Simulation summary

PW91 gives rhombohedral SrGeSe3 (R32, #155) (remark: doubtful) a DOS near E_F (about ±0.2 eV) of 0.335 states/eV per atom.
DFT (PBE) gives orthorhombic Mo2P3F3 (Cmmm, #65) (at 3 GPa) a DOS near E_F (about ±0.2 eV) of 0.388 states/eV per atom.